Computed values

Q: What does r2SCAN+rVV10 give for Cd adatom on a free-standing h-BN monolayer with a 21.8° 5-7 grain boundary with B-B bonds (in its adsorbed configuration, reached from the upper face) (remark: this method missed its lab check)?
A: The height above the mid-plane of the sheet is 3.02 Å.

Q: What does r2SCAN+rVV10 give for one Zn atom on free-standing monolayer 1T-HfS2 with one S vacancy in the upper face (at the transition state for passing through)?
A: The height above the mid-plane of the sheet is -0.34 Å, the electrons lost by Zn according to Bader charge analysis is -0.07 e, the Hirshfeld atomic spin moment, Zn is 0.00 μB, the total magnetic moment is 0 μB, the shortest Zn–S distance d<sub>min</sub> is 2.37 Å and the shortest Zn–Hf distance d<sub>min</sub> is 2.53 Å.

Task: estimate the r2SCAN+rVV10 result for one Na atom on a free-standing trigonal-prismatic (1H) WSe<sub>2</sub> monolayer missing two adjacent Se atoms from its upper face (in its adsorbed configuration, reached from the upper face) (remark: this method missed its lab check).
Answer: height above the mid-plane of the sheet 2.81 Å

Q: What does r2SCAN+rVV10 give for single Na atom on free-standing monolayer 1H-WS<sub>2</sub> with a V_WS3 vacancy complex (one W and three neighbouring S, cut from the upper face) (in its adsorbed configuration, reached from the upper face) (remark: this method missed its lab check)?
A: The height above the mid-plane of the sheet is 2.51 Å.

Task: estimate the r2SCAN+rVV10 result for single Ag atom on free-standing monolayer 1H-MoSe<sub>2</sub> with a V_MoSe3 vacancy complex (one Mo and three neighbouring Se, cut from the upper face) (saddle-point geometry for through-sheet diffusion).
Answer: height above the mid-plane of the sheet -1.30 Å, electrons lost by Ag according to Bader charge analysis 0.13 e, Hirshfeld atomic spin moment, Ag 0.06 μB, total magnetic moment 1 μB, shortest Ag–Se distance d<sub>min</sub> 2.57 Å and shortest Ag–Mo distance d<sub>min</sub> 2.79 Å

Q: What does r2SCAN+rVV10 give for single Li atom on freestanding 1T-PtSe<sub>2</sub> monolayer with one Se vacancy in the top Se layer (saddle-point geometry for through-sheet diffusion)?
A: The height above the mid-plane of the sheet is -0.53 Å, the electrons lost by Li according to Bader charge analysis is 0.84 e, the Hirshfeld atomic spin moment, Li is 0.01 μB, the total magnetic moment is 1 μB, the shortest Li–Pt distance d<sub>min</sub> is 2.31 Å and the shortest Li–Se distance d<sub>min</sub> is 2.35 Å.

Task: estimate the r2SCAN+rVV10 result for single Cr atom on freestanding 1H-MoSe<sub>2</sub> monolayer with one Se vacancy in the top Se layer (in its adsorbed configuration, reached from the upper face) (remark: this method missed its lab check).
Answer: height above the mid-plane of the sheet 2.02 Å

Q: What does r2SCAN+rVV10 give for single Al atom on freestanding 1T-HfSe<sub>2</sub> monolayer with one Se vacancy in the top Se layer (in its adsorbed configuration, reached from the upper face) (remark: this method missed its lab check)?
A: The height above the mid-plane of the sheet is 2.13 Å.

Task: estimate the r2SCAN+rVV10 result for isolated Mo atom on defective free-standing ML GaSe (one V_Se, upper face) (saddle-point geometry for through-sheet diffusion) (remark: the top is a crossing of two electronic states).
Answer: height above the mid-plane of the sheet -3.65 Å, electrons lost by Mo according to Bader charge analysis 0.73 e, shortest Mo–Se distance d<sub>min</sub> 2.51 Å, shortest Mo–Ga distance d<sub>min</sub> 2.57 Å and deformation energy of the sheet 1.38 eV

Q: What does r2SCAN+rVV10 give for single Co atom on freestanding 1H-WS<sub>2</sub> monolayer with one S vacancy in the top S layer (adatom site after deposition from below) (remark: this method missed its lab check)?
A: The height above the mid-plane of the sheet is -2.58 Å.

Q: What does r2SCAN+rVV10 give for one F atom on free-standing monolayer 1H-MoS2 with O in place of one S of the upper face (where it lands from above)?
A: The height above the sheet's mid-plane is 3.12 Å, the atoms-in-molecules (Bader) charge of the fluorine atom is -0.54 e, the magnetic moment in the PAW sphere of F is 0.23 μB, the minimum interatomic distance d<sub>min</sub> between guest fluorine and the sheet's sulfur is 1.79 Å, the maximum displacement magnitude u<sub>max</sub> among sheet atoms is 0.05 Å and the total spin magnetic moment is 1 μB.

Q: What does r2SCAN+rVV10 give for one Fe atom on free-standing monolayer h-BN with a 21.8° tilt boundary of pentagons and heptagons, with N-N bonds (where it lands from above) (remark: this method missed its lab check)?
A: The height above the mid-plane of the sheet is 2.14 Å.

Q: What does r2SCAN+rVV10 give for isolated Ag atom on defective free-standing ML InSe (one V_Se, upper face) (in its adsorbed configuration, reached from the upper face) (remark: this method missed its lab check)?
A: The height above the mid-plane of the sheet is 2.84 Å.

Task: estimate the r2SCAN+rVV10 result for single Sc atom on freestanding 1H-WSe<sub>2</sub> monolayer with one Se vacancy in the top Se layer (adatom site after deposition from below) (remark: this method missed its lab check).
Answer: height above the mid-plane of the sheet -3.26 Å

Task: estimate the r2SCAN+rVV10 result for Au adatom on a free-standing h-BN monolayer with a 21.8° 5-7 grain boundary with B-B bonds (saddle-point geometry for through-sheet diffusion).
Answer: height above the mid-plane of the sheet -0.52 Å, electrons lost by Au according to Bader charge analysis -0.38 e, Hirshfeld atomic spin moment, Au 0.24 μB, total magnetic moment 1 μB, shortest Au–B distance d<sub>min</sub> 2.00 Å and shortest Au–N distance d<sub>min</sub> 2.04 Å

Task: estimate the rev-vdW-DF2 result for single Cr atom on freestanding 1H-TaS<sub>2</sub> monolayer with one S vacancy in the top S layer (saddle-point geometry for through-sheet diffusion).
Answer: height above the mid-plane of the sheet -0.57 Å, electrons lost by Cr according to Bader charge analysis 0.71 e, Hirshfeld atomic spin moment, Cr 1.01 μB, total magnetic moment 1.02 μB, shortest Cr–S distance d<sub>min</sub> 2.19 Å and shortest Cr–Ta distance d<sub>min</sub> 2.50 Å

Task: estimate the r2SCAN+rVV10 result for single Mo atom on freestanding 1T-PtS<sub>2</sub> monolayer with one S vacancy in the top S layer (saddle-point geometry for through-sheet diffusion).
Answer: height above the mid-plane of the sheet 0.21 Å, electrons lost by Mo according to Bader charge analysis 1.34 e, Hirshfeld atomic spin moment, Mo 0.18 μB, total magnetic moment 0 μB, shortest Mo–S distance d<sub>min</sub> 2.25 Å and shortest Mo–Pt distance d<sub>min</sub> 2.44 Å

Q: What does r2SCAN+rVV10 give for single Sb atom on freestanding 1H-MoS<sub>2</sub> monolayer with one S vacancy in the top S layer (in its adsorbed configuration, reached from the upper face) (remark: this method missed its lab check)?
A: The height above the mid-plane of the sheet is 2.07 Å.

Task: estimate the r2SCAN+rVV10 result for one Ru atom on free-standing monolayer h-BN with a single N vacancy (where it lands from above) (remark: this method missed its lab check).
Answer: height above the mid-plane of the sheet 1.53 Å

Task: estimate the r2SCAN+rVV10 result for one Sn atom on free-standing monolayer 1H-WSe2 with O in place of one Se of the upper face (where it lands from below) (remark: this method missed its lab check).
Answer: height above the mid-plane of the sheet -4.40 Å

Task: estimate the r2SCAN+rVV10 result for single Au atom on freestanding 1H-WS<sub>2</sub> monolayer with one S vacancy in the top S layer (adatom site after deposition from below) (remark: this method missed its lab check).
Answer: height above the mid-plane of the sheet -3.89 Å

Task: estimate the r2SCAN+rVV10 result for one W atom on free-standing monolayer 1H-MoS2 with one S vacancy in the upper face (where it lands from above) (remark: this method missed its lab check).
Answer: height above the mid-plane of the sheet 1.89 Å

Task: estimate the r2SCAN+rVV10 result for single Na atom on free-standing monolayer 1H-MoS<sub>2</sub> with a V_MoS3 vacancy complex (one Mo and three neighbouring S, cut from the upper face) (in its adsorbed configuration, reached from the upper face) (remark: this method missed its lab check).
Answer: height above the mid-plane of the sheet 2.48 Å

Task: estimate the r2SCAN+rVV10 result for single Li atom on freestanding 1T-SnS<sub>2</sub> monolayer with one S vacancy in the top S layer (in its adsorbed configuration, reached from the upper face) (remark: this method missed its lab check).
Answer: height above the mid-plane of the sheet 2.65 Å